Simulation summary

## TaCs2OCl5 [I4mm, #107]
PBEsol results
elastic Debye temperature θ_D: 133.7 K